We ran HISS on interstitial H near the Al2O3/In-terminated InAs(001) interface (4.5 Å into the amorphous Al2O3 from interface 2, the lower cation-terminated (001) face of InAs against Al2O3, bonded to 1 O at charge +1, bonded to 2 Al at charge -1) (remark: one site in one model; shallow levels aren't counted; includes a wider rearrangement of the stack) and found that its stable charge across the gap of InAs is 1 e.